Computed values

formula  symmetry  system  functional  remark  result
A15 Nb3Pt  Pm-3n  Ru substituting for Pt, 25% Ru  r2SCAN  -  D(E) averaged from about 0.4 eV below to about 0.4 eV above E_F 0.908 states/eV per atom
Ti2Mo4Si5  C2/c, No. 15  Al incorporated on the Si sublattice (next to 6 Mo, 3 Si and 1 Ti), 1-in-20 replacement  r²SCAN+SOC  -  D(E) averaged from about 0.4 eV below to about 0.4 eV above E_F 0.563 states/eV per atom
Sr2RuRhSi2  P-4m2, No. 115  Ge incorporated on the Si sublattice, 6.25% Ge doping  r2SCAN  doubtful: it relaxed to a cell whose proportions differ from the given one's by over 8%  D(E) averaged from about 0.4 eV below to about 0.4 eV above E_F 0.509 states/eV per atom
ordered Hf0.6Zr0.2Ti0.2N  R3m, No. 160  B incorporated on the N sublattice (site 2 of 5), 1-in-20 replacement  PBEsol  -  D(E) averaged from about 0.4 eV below to about 0.4 eV above E_F 0.318 states/eV per atom
CaZn6Ge2  P4/mmm, No. 123  -  N12  -  D(E) averaged from about 0.4 eV below to about 0.4 eV above E_F 0.271 states/eV per atom
HfPtGe  P-62m  -  r2SCAN  -  D(E) averaged from about 0.4 eV below to about 0.4 eV above E_F 0.355 states/eV per atom
V6WGe  Amm2, No. 38  neutral antisite Ge on the vanadium sublattice (site 3 of 4), 32-atom simulation cell  SCAN  -  D(E) averaged from about 0.4 eV below to about 0.4 eV above E_F 0.919 states/eV per atom
Ta3AlC  Cmcm, No. 63  Hf incorporated on the Ta sublattice (15-fold site), 16.7% Hf doping  LDA  -  D(E) averaged from about 0.4 eV below to about 0.4 eV above E_F 0.424 states/eV per atom
CuAg3O4  Fmmm, No. 69  -  PBEsol  -  D(E) averaged from about 0.4 eV below to about 0.4 eV above E_F 0.489 states/eV per atom; G_H 12.66 GPa; Young's modulus (Voigt–Reuss–Hill average) 36.77 GPa; highest zone-center phonon frequency of the computed cell 520.4 cm^-1; ΔE_mix vs. P42/mmc AgO and P42/mmc CuO -4.305 meV atom⁻¹; Poisson's ratio ν_H in the Hill approximation 0.452
NiTeS2  R-3m  neutral Te vacancy, 28-atom cell  HSE06  -  D(E) averaged from about 0.4 eV below to about 0.4 eV above E_F 0.455 states/eV per atom
AgCuZnGeTe4  I-4, No. 82  Cd incorporated on the Ag sublattice, 20% Cd doping  r²SCAN+SOC  -  D(E) averaged from about 0.4 eV below to about 0.4 eV above E_F 0.186 states/eV per atom
CrMnSe4  -  sheet  r2SCAN  -  D(E) averaged from about 0.4 eV below to about 0.4 eV above E_F 0.348 states/eV per atom; near-E_F spin polarization 57.68 %; max. atomic spin moment m_s 3.306 μ_B
InLaGa  P-62m, No. 189  -  SCAN  -  D(E) averaged from about 0.4 eV below to about 0.4 eV above E_F 0.530 states/eV per atom
CoSn4  I41/acd, No. 142  -  r2SCAN  -  D(E) averaged from about 0.4 eV below to about 0.4 eV above E_F 0.428 states/eV per atom
ZrVO4  P2/c  neutral O vacancy (3-fold site), 24-atom cell  PBEsol  -  D(E) averaged from about 0.4 eV below to about 0.4 eV above E_F 0.380 states/eV per atom; near-E_F spin polarization 96.03 %; total spin magnetic moment of the cell 6 μ_B; max. atomic spin moment m_s 1.326 μ_B
NbGe2  P3212, No. 153  W incorporated on the Nb sublattice, 1-in-9 replacement  PBEsol  -  D(E) averaged from about 0.4 eV below to about 0.4 eV above E_F 0.358 states/eV per atom
2H-NbS2  P63/mmc, No. 194  P incorporated on the S sublattice, 2.78% P doping  rVV10  doubtful: the cells may differ in a second way, such as a distortion that only some of them made, so their differences needn't come from the stated change  D(E) averaged from about 0.4 eV below to about 0.4 eV above E_F 0.621 states/eV per atom
SrLaAuGe  F-43m, No. 216  Si incorporated on the Ge sublattice, 1-in-8 replacement  PBEsol  -  D(E) averaged from about 0.4 eV below to about 0.4 eV above E_F 0.351 states/eV per atom
NbCu2Al  P4/mmm, No. 123  -  PBEsol  -  D(E) averaged from about 0.4 eV below to about 0.4 eV above E_F 0.534 states/eV per atom
Zr2Fe3Si  P63/mmc, No. 194  -  HSE06  -  D(E) averaged from about 0.4 eV below to about 0.4 eV above E_F 0.435 states/eV per atom; near-E_F spin polarization -15.73 %; max. atomic spin moment m_s 2.803 μ_B
IrO2  Pa-3, No. 205  N incorporated on the O sublattice, 1-in-16 replacement  vdW-DF-C09  -  D(E) averaged from about 0.4 eV below to about 0.4 eV above E_F 0.555 states/eV per atom
MnRhCoSi  F-43m  -  HSE06  -  D(E) averaged from about 0.4 eV below to about 0.4 eV above E_F 0.227 states/eV per atom; near-E_F spin polarization 52.41 %; max. atomic spin moment m_s 3.807 μ_B
Sc6In2N  Fm-3m, No. 225  neutral Sc vacancy, 36-atom simulation cell  PBEsol  -  D(E) averaged from about 0.4 eV below to about 0.4 eV above E_F 0.850 states/eV per atom
Mn2Ir2Co2GaSi  P-4m2, No. 115  Al incorporated on the Ga sublattice, 1-in-4 replacement  PBEsol  -  D(E) averaged from about 0.4 eV below to about 0.4 eV above E_F 0.414 states/eV per atom; near-E_F spin polarization 78.61 %; total spin magnetic moment of the cell 36.02 μ_B; max. atomic spin moment m_s 3.248 μ_B
Y2C electride  R-3m  -  r2SCAN  -  D(E) averaged from about 0.4 eV below to about 0.4 eV above E_F 0.693 states/eV per atom
Nb2Si3C5  P3m1, No. 156  -  v2-sregTM  -  D(E) averaged from about 0.4 eV below to about 0.4 eV above E_F 0.339 states/eV per atom
half-Heusler MgPdSb  F-43m  -  BLYP  -  D(E) averaged from about 0.4 eV below to about 0.4 eV above E_F 0.403 states/eV per atom
SrMg2Au  Cmcm  K substituting for Sr, 1 in 8  r²SCAN+SOC  -  D(E) averaged from about 0.4 eV below to about 0.4 eV above E_F 0.505 states/eV per atom
ordered W1.5Mo1.5Al  R32, No. 155  -  HISS  -  D(E) averaged from about 0.4 eV below to about 0.4 eV above E_F 0.315 states/eV per atom
CoNi7Si2Ge2  Pm, No. 6  Al incorporated on the Si sublattice (next to 10 Ni), 1-in-4 replacement  PBEsol  -  D(E) averaged from about 0.4 eV below to about 0.4 eV above E_F 0.494 states/eV per atom
NpAsSe  P4/nmm, No. 129  -  LDA  -  D(E) averaged from about 0.4 eV below to about 0.4 eV above E_F 2.018 states/eV per atom; near-E_F spin polarization 88.83 %; max. atomic spin moment m_s 3.305 μ_B
Fe3Co3PdNi9  Pm, No. 6  -  r2SCAN  -  D(E) averaged from about 0.4 eV below to about 0.4 eV above E_F 0.778 states/eV per atom; near-E_F spin polarization -66.43 %; max. atomic spin moment m_s 3.134 μ_B